Q: What does vdW-DF3-opt1 give for YScP2 (P4/mmm)?
A: The energy of mixing from ScP and YP in the Fm-3m structure is 52.41 meV/atom.